First-principles data

TS for the homogeneous vapor-phase exchange of ligands that converts Sn(CH3)2Cl2 and Al(CH3)3 into Sn(CH3)3Cl and Al(CH3)2Cl, singlet path / ωB97X-D3(BJ) / breaking Sn–Cl bond length 2.49 Å / Mayer bond order of the scissile tin–chlorine bond 0.62 / breaking Al–C bond length 2.01 Å / Mayer bond order of the scissile aluminum–carbon bond 0.85 / forming Sn–C bond length 2.88 Å / Mayer bond order of the developing tin–carbon bond 0.25
MgO, B_{Mg}–Al_{Mg}, charge +1, spin 1/2, about Cs symmetry, nucleus: Mg with 6 O at 2.04 to 2.12 Å and 1 B at 2.53 Å, 2.53 Å from the atom with the most spin / DD-PBE0 on HSE06 geometries (remark: the isotropic part lacks core polarization) / isotropic part of the ²⁵Mg hyperfine tensor -3.36 MHz / ²⁵Mg axial hyperfine parameter b (A∥ = a + 2b) -0.16 MHz
4H-SiC (space group No. 186), complex formed by a vanadium-on-silicon substitution and a phosphorus-on-carbon substitution, 4H polytype, charge 0, spin 1, on the quasi-cubic site of C and the quasi-cubic site of Si, about C3v symmetry, nucleus: Si with 4 C at 1.84 to 1.93 Å, 2.69 Å from the atom with the most spin, mean of 3 alike / r2SCAN on HSE06 geometries / N↑ − N↓ in the atom's Voronoi cell 0.021 electrons
reactant complex of the gas-phase ligand exchange TiCpCl3 + Al(CH3)3 → Ti(CH3)Cl3 + Al(CH3)2Cp, singlet / ωB97X-D3(BJ) / S − S(separated reactants) at 298 K and 1 bar -187.5 J/(mol K) / bond length d_Cl–Al of the additional bond between the two reacting species 2.56 Å / Mayer bond order of the additional Cl–Al bond between the two reactants 0.30 / total Hirshfeld charge of the reactant 1 fragment 0.25 e
amorphous 1:1:2 indium-gallium-zinc oxide, O atom (bonded to 2 In and 2 Zn; 2.89 Å from the defect) at an O vacancy holding two H (charge +2; as one H on metal and a hydroxyl; the missing O was bonded to 2 In and 2 Zn; nearest metals Zn at 1.9 Å, In at 2.2 Å, In at 2.5 Å, Zn at 2.6 Å and Ga at 3.3 Å) / r2SCAN meta-GGA (remark: such values missed their lab check; a learned potential made the glass) / nuclear quadrupole coupling constant C_Q of ¹⁷O -2.52 MHz / asymmetry parameter η of the electric field gradient tensor 0.75
GaS multilayer of 4 layers with stacking sequence AbbA, CaaC, AbbA, BaaB, sites lettered from the bottom, anions in capitals / rev-vdW-DF2 with spin-orbit coupling (remark: not checked against measurements) / CBM weight on layer 1 from the bottom 20 % / CBM weight on layer 2 from the bottom 32 % / CBM weight on layer 3 from the bottom 30 % / CBM weight on layer 4 from the bottom 18 %
amorphous 2:1:3 indium-gallium-zinc oxide, In atom (bonded to 4 O; to 5 O without the defect; 2.16 Å from the defect) at an O vacancy (charge 0; the missing O was bonded to 2 In and 1 Zn; nearest metals In at 1.7 Å, In at 2.2 Å, Zn at 2.4 Å, In at 3.0 Å and In at 3.1 Å) / r2SCAN meta-GGA (remark: such values missed their lab check, which had only other elements; a learned potential made the glass) / ¹¹⁵In quadrupole coupling C_Q (eQV_zz/h) -248 MHz / asymmetry parameter η of the electric field gradient tensor 0.58
β-Ga2O3 (space group C2/m) doped with 3.2×10²¹ cm⁻³ Re (8.33% substitution on the Ga sublattice), periodic array of neutral dopants, site beside 6 O, at the undoped r2SCAN lattice, no spin-orbit coupling / HSE06 on r2SCAN geometries (remark: not checked against measurements) / ΔE_VBM (doped minus undoped, host cores aligned) -0.082 eV / spectral weight retained by the valence band edge 96 % / Re character at the top of the valence band 0.3 % / exchange splitting of the valence band maximum (minority minus majority spin) 0.069 eV / ΔE_CBM (doped minus undoped, host cores aligned) 0.229 eV / Bloch spectral weight of the CB edge 85 %
reaction Mo((CH3)3CN)2* → Mo((CH3)3CN)* + (CH3)3CN* on Mo/Si-terminated tetragonal MoSi2(110) / harmonic transition-state theory on rev-vdW-DF2 (remark: this method missed its lab check on barriers) / 200 °C forward rate constant, log10(k/s⁻¹) -1.0 / 300 °C forward rate constant, log10(k/s⁻¹) 1.4 / 400 °C forward rate constant, log10(k/s⁻¹) 3.1 / lg(k_rev/s⁻¹) at 300 °C, site-normalised, unit coverages 4.9
Y,W-codoped polar orthorhombic HfO2 (Pca2₁) with 12.5% Y and 6.25% W on the cation sites, stress-free, one quasi-random Hf26Y4W2O64 cell, single domain, axis 1 the long one and 3 along the polarization as counted from fluorite / GGA-PBEsol (remark: not checked against measurements) / elastic tensor component C44 83 GPa / elastic tensor component C55 76 GPa / elastic tensor component C66 112 GPa
fragmentation of adsorbed CH2NH2 into CH2 and NH2 adspecies on Al-terminated NiAl(100) / RPBE//rev-vdW-DF2 / barrier height from the adsorbed reactant to the transition state 1.28 eV
fluorinated rutile SnO2(110), with 9.3 F per nm², reaction Sn* + 4 F* + 2 CH3SH(g) → Sn vacancy + SnF2(SCH3)2(g) + 2 HF(g) at a top Sn atom (originally bonded to 5 O and 1 F), 1.29 nm² cell / rev-vdW-DF2//r2SCAN+rVV10 (remark: r2SCAN+rVV10 missed its lab check on which materials etch; sensitive to the slab's thickness) / overall reaction energy per removed atom 4.08 eV
gaseous TiCl3(hfac)⁻, doublet, anion of: trichloro(hexafluoroacetylacetonato)titanium / ωB97X-D3(BJ) / zero-point vibrational energy 1.933 eV
ferroelectric orthorhombic HfO2, Mg_{Hf} center, net spin 1 μB at charge +1 and 0 μB at charge 0, in a metastable form at charge 0 / HSE06 hybrid DFT (remark: the same atoms are lower as another defect; such values missed their lab check) / effective mode energy in charge state +1, one-dimensional +1/0 configuration coordinate 29 meV / relaxation energy in charge state 0, from the equilibrium geometry of charge state +1 1.43 eV / electron–phonon coupling strength (Huang–Rhys factor) in charge state 0, from the geometry of charge state +1 37 / effective mode energy in charge state 0, one-dimensional +1/0 configuration coordinate 34 meV / FWHM at 0 K of the luminescence from electron capture by a centre of charge +1 0.57 eV
bare Cu(111), C atom (bonded to H, 2 C and Ir; one of 5 alike) of intact adsorbed (1,3-cyclohexadiene)(methylcyclopentadienyl)iridium, coverage 0.67 per nm² / RPBE ΔSCF on r2SCAN+rVV10 geometries (remark: its lab check passed, but had no case like this; partly dissociated, with a bond stretched by over 18%) / E_B(C 1s) (E_F = 0, calibrated to one experimental line) 284.16 eV
the gas-phase dissociative ionization e⁻ + Ru(allyl)Cl(CO) → RuCl(CO)⁺ + allyl + 2 e⁻ / CCSD(T)//ωB97X-D3(BJ) (remark: not checked against measurements; some of this molecule's thresholds have a large triples correction) / thermodynamic threshold energy at 0 K 12.12 eV
amorphous Si3N4 terminated with 4.3 F atoms and 4.3 NH groups per nm², etch step (*N)2(*NH)SiF + HCl(g) → (*N)(*NH)SiClF + *NH (HCl breaking the Si-N back bond (to *N)), at the Si that starts bonded to F at 1.59, N at 1.69, N at 1.80 and N at 1.84 Å, whose 1.80 Å bond breaks, 1.16 nm² cell / r2SCAN+rVV10 (remark: one patch of a glass that a learned potential made; one site of one small amorphous model; the surface is metastable, as it has a lower form) / vacuum-aligned HOMO level of the starting slab -6.24 eV / lowest unoccupied level of the slab relative to the vacuum level before reaction -2.20 eV / change in the slab's outward dipole per simulation cell on going from the unreacted surface to the saddle point -0.50 e Å / TS Hirshfeld charge (reacting N atom) -0.24 e
single Cr atom adsorbed at a close-packed step of Ir(100) / GGA-PBEsol (remark: the same calculation in r2SCAN+rVV10 missed its lab check on barriers) / activation energy for adatom hopping on the upper terrace 0.889 eV / diffusion barrier for hopping along the lower step edge 0.781 eV / step-descent barrier by exchange, from the upper step edge 1.264 eV / ES barrier for descent by exchange, E_saddle(step) − E_saddle(terrace) 0.490 eV
a parallel bilayer of CaI2 sliding from AbC AbC to AbC BcA stacking, sites lettered from the bottom, anions in capitals / r2SCAN+rVV10 (remark: not checked against measurements) / E_b (AbC AbC) 9.52 meV Å⁻² / barrier to interlayer sliding from the AbC AbC stacking order 17.42 meV per unit cell / sliding barrier normalized by interface area, out of AbC AbC stacking 1.003 meV Å⁻² / sliding energy barrier from AbC BcA stacking 14.21 meV per unit cell / peak sliding shear stress from the AbC AbC stacking configuration 194 MPa
hydroxylated hexagonal La2O3(0001), with 10.0 OH per nm², Cl atom (in Cl3Si; bonded to Si; one of 3 alike) of reacted SiCl4 (split into Cl3Si (on O) and Cl (on La)), coverage 0.83 per nm² / r2SCAN ΔSCF on r2SCAN+rVV10 geometries (remark: its lab check passed, but had no case like this; one of several forms of this termination; the surface is metastable, as it has a lower form; other products may be lower; a little less sure, as it converged slowly) / E_B(Cl 2p3/2) (adsorbate-free surface E_vac = 0, calibrated to one experimental line) 203.81 eV
Ge, Va_{Ge}–S_{Ge}, at the measured lattice, charge +1, spin 1/2, about Cs symmetry, nucleus: Ge with 3 Ge at 2.46 to 2.48 Å, with the most spin / r2SCAN on HSE06 geometries (remark: probably depends on the cell's size; sensitive to the k-mesh) / N↑ − N↓ in the atom's Voronoi cell 0.293 electrons
hydroxylated α-cristobalite SiO2(101) (single silanols, 4.9 OH/nm²), C atom (in a molecule with no bond to the surface; bonded to 3 H and C; one of 3 alike) of intact adsorbed dicobalt hexacarbonyl tert-butylacetylene, coverage 0.61 per nm² / r2SCAN ΔSCF on r2SCAN+rVV10 geometries (remark: its lab check passed, but had no case like this) / E_B(C 1s) (adsorbate-free surface E_vac = 0, calibrated to one experimental line) 289.84 eV
ordered Hf0.5Zr0.5O2 (space group No. 7), N_{O} center, on the O site with 2 Hf + 1 Zr neighbours at a mean 2.11 Å, net spin 1 μB at charge +2 and 0 μB at charge +1, in a metastable form at charge +1 / DD-r2SCAN (remark: the host also self-traps holes; such barriers missed their lab check, and real ones can be far lower) / ΔE_b for hole capture, q = +1 (classical, from potential energy curves along the configuration coordinate) 0.33 eV / Marcus barrier for hole capture in charge state +1 0.33 eV
gas-phase dissociation Mg(EtCp)(NH2)⁻ → Mg(NH2)⁻ + EtCp / ωB97M-V//ωB97X-D3(BJ) (remark: not checked against measurements; the ion is at best metastable) / reaction energy for dissociation at 0 K 2.34 eV
sinoite (Si2N2O), P_{Si}–F_{O}, charge +1, spin 1/2, about C1 symmetry, nucleus: O with 2 Si at 1.61 to 1.63 Å, 2.98 Å from the atom with the most spin / HSE06 hybrid DFT / ¹⁷O hyperfine coupling (A_xx + A_yy + A_zz)/3 -4.59 MHz / electron–nuclear dipolar coupling constant T for ¹⁷O (A∥ = A_iso + 2T) -2.63 MHz / e²qQ/h for ¹⁷O -5.21 MHz / η_Q 0.08 / N↑ − N↓ in the atom's Voronoi cell 0.028 electrons / s-orbital spin population in the atom's PAW sphere 0.001 electrons
amorphous In-Ga-Zn oxide (In:Ga:Zn = 4:1:1), O atom (of a hydroxyl; neighbours In at 2.11 Å (which has 6 O), In at 2.29 Å (6 O), In at 2.38 Å (6 O); H at 0.980 Å; 0.98 Å from the defect) at interstitial H (charge +1; as a hydroxyl; nearest metals In at 2.4 Å, In at 2.6 Å, In at 2.7 Å, Ga at 2.8 Å and Ga at 2.8 Å) / r2SCAN with half a core hole (remark: such values missed their lab check; a learned potential made the glass; includes a lasting rearrangement of the glass) / O K-edge absorption onset shift relative to the same atom without the defect 2.03 eV / O K-edge absorption centroid shift relative to the same atom without the defect 1.59 eV
Ge on Si's site near the interface of HfO2/SiO2 on Si(001), 0.7 Å into the amorphous SiO2 from interface 2, the first interface of SiO2 with HfO2, at a site bonded to 4 O / r2SCAN meta-GGA (remark: one site in one model; includes a wider rearrangement of the stack; not converged with the cell's size; the same calculation in HSE06 missed its lab check) / effective U for charge state -1 -0.90 eV
an extra Ga atom in amorphous HfO2, charge +3, mean over cells / r2SCAN meta-GGA (remark: a learned potential made the glass; a saddle is unconfirmed) / Bader charge of Ga at the migration saddle point 1.90 e / total magnetic moment at the transition state of migration 0.0 μ_B / distance between Ga and the closest neighboring atom in the activated state of migration 1.77 Å / strain energy of the amorphous host at the migration saddle point 7.41 eV
reaction Ru(EtCp)2* → Ru(EtCp)* + (EtCp)* on Ru(10-15) precovered with 11.8 H per nm², 1.69 nm² cell / rev-vdW-DF2 (remark: this method missed its lab check on clean surfaces' barriers) / apparent activation energy relative to the gas-phase reactant -1.27 eV / E_TS(covered) − E_TS(clean), both relative to the gas phase 1.75 eV
ZnInGaO4 (space group No. 160), N_{O} center, ordered model, (3 Ga + 1 Zn)-coordinated O site, charge -1, no free-carrier scattering, 1e20 defects/cm³ / r2SCAN + T-matrix and Boltzmann transport (remark: this method missed its lab check on dopants that give free carriers; the defect's scattering is probably a little low; the real, disordered material conducts heat much less well) / phonon thermal conductivity parallel to the c-axis at T = 300 K 16.6 W m-1 K-1
amorphous In-Zn oxide (In:Zn = 1:2), In atom (neighbours O at 2.13, 2.15, 2.17, 2.19 and 2.46 Å; H at 1.84 Å; nearest metal In at 2.98 Å; 1.84 Å from the defect) at an O vacancy holding one H (charge +1; as H on metal; the missing O was bonded to 3 In and 2 Zn; nearest metals Zn at 1.9 Å, In at 2.1 Å, In at 2.5 Å, In at 2.7 Å and Zn at 2.7 Å) / r2SCAN meta-GGA (remark: such values missed their lab check, which had only other elements; a learned potential made the glass) / ¹¹⁵In quadrupole coupling C_Q (eQV_zz/h) 201 MHz / asymmetry parameter η of the electric field gradient tensor 0.30
adsorbed Nb monomer at a type-B step (triangular microfacet) on Pd(111) / GGA-PBEsol (remark: the same calculation in r2SCAN+rVV10 missed its lab check on metal adatoms; the adatom is metastable, as it's lower once it enters or rearranges the surface; the program warned about an electronic state) / E_ad at the lower side of the step edge (isolated-atom reference, negative = stable) -8.427 eV